* Na2TiWO6 (P4/mmm): r2SCAN+rVV10 density of states within about 0.2 eV of the Fermi level 0.065 states/eV per atom
* hexagonal CsRbMg₂Br₆ (P6̄m2, no. 187), on the lattice of CsRbMg2Cl6: DFT-PBE mean distance to the nearest neighbour 2.843 Å, mean distance from the Br site to its 2 nearest neighbours 2.636 Å